Q: What does rVV10 give for ZrMgN₂(112̄0) surface in R3̄m (9.7 Å film)?
A: The computed smallest direct gap is 1.410 eV.

Q: What does r²SCAN+rVV10 give for the neutral point defect Oᵢ in NbO₂ in I4₁/a (24-atom cell, Nb-rich) (remark: doubtful: it includes the strain energy of another functional's geometry)?
A: The defect formation energy is 2.41 eV.

Task: estimate the PET-OMat-S (machine-learned potential) result for BiSbSeTe₂ in Cm.
Answer: energy of formation -0.22 eV per atom

Task: estimate the DFT-PBE result for InSc₂N₃ in P3̄m1.
Answer: lattice constant a 3.255 Å and lattice constant c 7.870 Å

Q: What does PET-OMat-S (machine-learned potential) give for the point defect Zr_{Ti} in TiTa₃C₄ in P4/mmm (1 in 4)?
A: The substitution energy is 0.19 eV.

Task: estimate the DFT-PBE result for Sn₂Au₂CuMn₃ in Amm2 (remark: doubtful: the cell and its end members may not have kept one structure).
Answer: energy of mixing from Mn3Cu3Sn2 and Mn3Au3Sn2 in the Amm2 structure 8.132 meV/atom

Task: estimate the DFT-PBE result for W₃Ta₅ in Im3̄m.
Answer: density of states within about 0.4 eV of the Fermi level 0.906 states/eV per atom

Task: estimate the PBE+D3 result for MgCdCl4 in C2/m.
Answer: hole mass (harmonic mean over directions) 1.481 m_e

Q: What does HSE06@PBE give for SnPbRbCsCl₆ in P2/m?
A: The computed band gap is 2.06 eV.

Task: estimate the DFT-PBEsol result for CuCo(112̄0) surface in P6̄m2 (6.1 Å film).
Answer: density of states within about 0.2 eV of the Fermi level 1.123 states/eV per atom, spin polarisation near the Fermi level -74.14 % and largest spin moment on one atom 1.809 μB

Task: estimate the LAK result for the point defect S_{N} in Hf₂CN in R3̄m (1 in 7).
Answer: density of states within about 0.4 eV of the Fermi level 0.222 states/eV per atom

Q: What does DFT-r2SCAN give for Nb₂RuTiO₈ in C222 (remark: doubtful: it includes the strain energy of another functional's geometry)?
A: The energy of mixing from TiNbO4 and RuNbO4 in the I-4m2 structure is -51.51 meV/atom.

Q: What does PET-OMAD-S (machine-learned potential) give for ordered Hf₀.₅Ti₁.₅N(010) surface in Amm2 (3.5 Å film)?
A: The surface energy is 2.15 J/m².

Q: What does r²SCAN+rVV10 give for TaMoSe3Te in P3m1 (remark: doubtful)?
A: The density of states within about 0.4 eV of the Fermi level is 0.405 states/eV per atom.

Task: estimate the vdW-DF result for Fe substituting for Co in TiCoSb in R3m (under -2% of biaxial strain in the (111) plane (on the ordered crystal's own axes), 25% Fe) (remark: doubtful: the moment doesn't fit the electron count, so bands are partly filled on this k-mesh).
Answer: net spin moment of the cell 0.625 μB and largest spin moment on one atom 0.607 μB

Q: What does PBE+D3(BJ) give for Sn2S3Se in Pmc21?
A: The energy of formation is -0.48 eV per atom.